Formula	Case	Theory	Remark	Energy barrier [eV]	Reverse activation energy from the adsorbed products [eV]
amorphous SiO₂ with 4.1 OH/nm²	reaction O-H* + O-SiF3* → (O)2SiF2* + HF (later ligand exchange; following O-H* + SiF4 → O-SiF3* + HF; the grafted Si is bonded to one O of the surface), A = 1.45 nm² per surface cell	ωB97M-V//r2SCAN+rVV10	r2SCAN+rVV10 missed its lab check on barriers; a higher saddle may lie on the way; one patch of a glass that a learned potential made	1.02	0.64